Simulation summary

r2SCAN run on TiTa₂NbC₄ (R3m) (remark: doubtful: it includes the strain energy of another functional's geometry) finished: formation energy per atom = -0.82 eV per atom
PBEsol run on InCrV₂O₈ (C2/m), -1% biaxial strain in the (001) plane finished: maximum local spin moment = 2.630 μB, ΔE vs. the undeformed cell = 1.740 meV/atom, avg. in-plane stress (+ = tension) = -1.966 GPa
LDA run on CoNiSi (P3m1) (remark: doubtful: it includes the strain energy of another functional's geometry) finished: formation energy per atom = -0.55 eV per atom
PBE run on RbGaF4 (I-4m2) finished: bulk modulus = 15 GPa